DFT results

DFT-PBEsol gives orthorhombic La-123 (at a pressure of 7.5 GPa) a density of states within about 0.4 eV of the Fermi level of 0.327 states/eV per atom.

DFT-r2SCAN predicts that Li5Cr4CoO10 in R-3m has a net moment of 0.60 μB/atom.

vdW-DF-cx gives ordered Ta0.5Nb0.5N in P-6m2, no. 187 (under +1.8% shear between [1-100] and [0001]) a density of states within about 0.2 eV of the Fermi level of 0.193 states/eV per atom, a mean Fermi velocity of 4.393 10⁵ m/s, an energy relative to the unstrained cell of 2.316 meV/atom and a shear stress of 3.916 GPa.

PBE+U predicts that Cs2Mn3CoF12 in R-3m, no. 166 has a largest spin moment on one atom of 4.410 μB.